Computed values

According to HSE06 hybrid DFT, a Ti interstitial defect in diamond cubic Si [Fd-3m] (in its lowest form at each charge) has a relaxation volume (charge 0) of 5.6 Å³, a slope of the formation energy with tensile biaxial strain in the (001) plane (charge 0) of -43 meV/%, a slope of the formation energy with tensile strain under uniaxial stress along [110] (charge 0, minimum over orientations) of -21 meV/% and a slope of the formation energy with tensile strain under uniaxial stress along [110] (charge 0, maximum over orientations) of -19 meV/%.
At the r2SCAN meta-GGA level, a N–F defect pair (N_O–F_O) in monoclinic HfO2 [P2_1/c] (in its lowest form at each charge) (remark: not checked against measurements) shows a relaxation volume (charge -1, Fermi level at the valence band top) of 5.1 Å³ and a relaxation volume (charge -1, Fermi level at the conduction band bottom) of 4.2 Å³.
At the HSE06 hybrid DFT level, a vacancy–Ge defect pair (V_Ga–Ge_Ga) in wurtzite GaN (in its lowest form at each charge) (remark: not checked against measurements) shows a relaxation volume (charge -1, Fermi level at the valence band top) of 1.4 Å³, a relaxation volume (charge -1, Fermi level at the conduction band bottom) of -4.7 Å³, a slope of the formation energy with tensile biaxial strain in the (001) plane (charge -1, Fermi level at the valence band top) of -44 meV/%, a slope of the formation energy with tensile strain under uniaxial stress along [100] (charge -1, Fermi level at the valence band top, minimum over orientations) of -18 meV/% and a slope of the formation energy with tensile strain under uniaxial stress along [100] (charge -1, Fermi level at the valence band top, maximum over orientations) of -13 meV/%.
According to r2SCAN meta-GGA, C trapped at a vacancy of Ti in Si2Ti [Fddd] (C next to 4 Si) (remark: rough, from a coarse k-mesh) has a relaxation volume of 0.9 Å³.
At the DD-r2SCAN level, B on Si's site next to a vacancy of O in HfSiO4 [I41/amd] (in its lowest form at each charge) (remark: not checked against measurements) shows a relaxation volume (charge +2, Fermi level at the valence band top) of -1.4 Å³ and a relaxation volume (charge +2, Fermi level at the conduction band bottom) of 6.4 Å³.
At the r2SCAN meta-GGA level, a Zn–O defect pair (Zn_Al–O_N) in wurtzite AlN (in its lowest form at each charge) (remark: not checked against measurements) shows a relaxation volume (charge +1, Fermi level at the valence band top) of 2.4 Å³, a relaxation volume (charge +1, Fermi level at the conduction band bottom) of 9.2 Å³, a slope of the formation energy with tensile biaxial strain in the (001) plane (charge +1, Fermi level at the valence band top) of -21 meV/%, a slope of the formation energy with tensile strain under uniaxial stress along [100] (charge +1, Fermi level at the valence band top, minimum over orientations) of -9 meV/% and a slope of the formation energy with tensile strain under uniaxial stress along [100] (charge +1, Fermi level at the valence band top, maximum over orientations) of -7 meV/%.
According to r2SCAN meta-GGA, a Pd substitutional on Al in AlRu [Pm-3m] has a relaxation volume (216-site supercell) of 2.7 Å³, a distance from the defect atom to the nearest Ru atom of 2.61 Å and a Bader charge of the Pd defect atom of -0.32 e.
At the r2SCAN meta-GGA level, a Cl substitutional on Al in Al3Ni5 [Cmmm] (the 4j Al site, with the a axis shorter than b) shows a relaxation volume (192-site supercell) of 5.9 Å³, a distance from the defect atom to the nearest Ni atom of 2.26 Å, a displacement of the Cl defect atom from the center of its site of 0.40 Å and a Bader charge of the Cl defect atom of -0.62 e.
At the r2SCAN meta-GGA level, an Ag interstitial defect in bixbyite In2O3 [Ia-3] (in the lowest form on its migration path) (remark: not checked against measurements) shows a relaxation volume (charge +1, Fermi level at the valence band top) of 15.0 Å³ and a relaxation volume (charge +1, Fermi level at the conduction band bottom) of 20.4 Å³.
At the r2SCAN meta-GGA level, a H–As defect pair (H_i–As_Si) in 4H-CSi [P6_3mc] (in its lowest form at each charge) (remark: the pair may not be bound; not checked against measurements) shows a relaxation volume (charge +2, Fermi level at the valence band top) of 4.6 Å³, a relaxation volume (charge +2, Fermi level at the conduction band bottom) of 5.3 Å³, a slope of the formation energy with tensile biaxial strain in the (001) plane (charge +2, Fermi level at the valence band top) of -179 meV/%, a slope of the formation energy with tensile strain under uniaxial stress along [100] (charge +2, Fermi level at the valence band top, minimum over orientations) of -108 meV/% and a slope of the formation energy with tensile strain under uniaxial stress along [100] (charge +2, Fermi level at the valence band top, maximum over orientations) of -49 meV/%.
According to DFT (PBEsol), a Cl substitutional on C in B1 CTi (remark: not checked against measurements) has a relaxation volume of 9.8 Å³, a slope of the formation energy with tensile biaxial strain in the (001) plane of -254 meV/% and a slope of the formation energy with tensile strain under uniaxial stress along [100] of -104 meV/%.
At the r2SCAN meta-GGA level, a Si-on-Ta antisite in Si2Ta [P6_222] shows a relaxation volume (162-site supercell) of 1.2 Å³ and a Bader charge of the antisite Si atom of -0.11 e.
According to HSE06 hybrid DFT, Ge on Zr's site next to interstitial F in monoclinic ZrO2 [P21/c] (in its lowest form at each charge) (remark: not checked against measurements) has a relaxation volume (charge -3, Fermi level at the valence band top) of 12.7 Å³, a relaxation volume (charge -3, Fermi level at the conduction band bottom) of 14.4 Å³, a slope of the formation energy with tensile biaxial strain in the (001) plane (charge -3, Fermi level at the valence band top) of -215 meV/% and a slope of the formation energy with tensile strain under uniaxial stress along [100] (charge -3, Fermi level at the valence band top) of -145 meV/%.
According to HSE06 hybrid DFT, the O vacancy in rutile GeO2 [P4_2/mnm] (in its lowest form at each charge) (remark: not checked against measurements) has a relaxation volume (charge 0) of 2.2 Å³, a slope of the formation energy with tensile biaxial strain in the (001) plane (charge 0) of -131 meV/% and a slope of the formation energy with tensile strain under uniaxial stress along [100] (charge 0) of -36 meV/%.
At the r2SCAN meta-GGA level, interstitial Cl in NiSi [Pnma] (most stable site, Cl takes a site of Si and pushes that atom out, Cl next to 6 Ni and 3 Si, one Si atom moved from its own site to a site of Ni, host Ni displaced off the lattice sites) (remark: rough, from a coarse k-mesh) shows a relaxation volume of 24.7 Å³.
According to r2SCAN meta-GGA, a vacancy–Mg defect pair (V_O–Mg_Si) in α-quartz O2Si (in its lowest form at each charge) (remark: not checked against measurements) has a relaxation volume (charge 0) of 8.0 Å³, a slope of the formation energy with tensile biaxial strain in the (001) plane (charge 0) of -31 meV/%, a slope of the formation energy with tensile strain under uniaxial stress along [100] (charge 0, minimum over orientations) of -29 meV/% and a slope of the formation energy with tensile strain under uniaxial stress along [100] (charge 0, maximum over orientations) of -5 meV/%.
According to r2SCAN meta-GGA, F trapped at a vacancy of Mo in Mo3Si [Pm-3n] (F next to 3 Mo and 3 Si) (remark: rough, from a coarse k-mesh) has a relaxation volume of -1.3 Å³.
According to r2SCAN meta-GGA, the Al vacancy in AlZr [Cmcm] has a relaxation volume (96-site supercell) of -5.2 Å³.
According to r2SCAN meta-GGA, Hg on Al's site in α-Al2O3 [R-3c] (in its lowest form at each charge) (remark: not checked against measurements) has a relaxation volume (charge +1, Fermi level at the valence band top) of 12.3 Å³ and a relaxation volume (charge +1, Fermi level at the conduction band bottom) of 20.3 Å³.
According to r2SCAN meta-GGA, interstitial Al in Al3Sc [Pm-3m] (Al-Al dumbbell on Al's site, oriented about ⟨100⟩) has a relaxation volume (108-site supercell) of 25.9 Å³.
According to HSE06 hybrid DFT, a Zr substitutional on Sc in cubic O3Sc2 [Ia-3] (in its lowest form at each charge) (remark: not checked against measurements) has a relaxation volume (charge -1, Fermi level at the valence band top) of 6.3 Å³, a relaxation volume (charge -1, Fermi level at the conduction band bottom) of 5.0 Å³, a slope of the formation energy with tensile biaxial strain in the (001) plane (charge -1, Fermi level at the valence band top, minimum over orientations) of -85 meV/%, a slope of the formation energy with tensile biaxial strain in the (001) plane (charge -1, Fermi level at the valence band top, maximum over orientations) of -74 meV/%, a slope of the formation energy with tensile strain under uniaxial stress along [110] (charge -1, Fermi level at the valence band top, minimum over orientations) of -58 meV/% and a slope of the formation energy with tensile strain under uniaxial stress along [110] (charge -1, Fermi level at the valence band top, maximum over orientations) of -7 meV/%.
According to DFT (PBEsol), In on Cu's site in θ-CuAl2 [I4/mcm] (remark: not checked against measurements) has a relaxation volume of 17.4 Å³, a slope of the formation energy with tensile biaxial strain in the (001) plane of -119 meV/% and a slope of the formation energy with tensile strain under uniaxial stress along [100] of -39 meV/%.
At the DD-r2SCAN level, a P substitutional on O in β-Ga2O3 (in its lowest form at each charge) (remark: not checked against measurements) shows a relaxation volume (charge +1, Fermi level at the valence band top) of 15.6 Å³, a relaxation volume (charge +1, Fermi level at the conduction band bottom) of 22.8 Å³, a slope of the formation energy with tensile biaxial strain in the (001) plane (charge +1, Fermi level at the valence band top) of -407 meV/% and a slope of the formation energy with tensile strain under uniaxial stress along [100] (charge +1, Fermi level at the valence band top) of -136 meV/%.
At the r2SCAN meta-GGA level, an Y substitutional in hexagonal close-packed Ru (remark: the same calculation in PBEsol missed its lab check) shows a relaxation volume of 9.9 Å³, a slope of the formation energy with tensile biaxial strain in the (001) plane of -234 meV/% and a slope of the formation energy with tensile strain under uniaxial stress along [100] of -86 meV/%.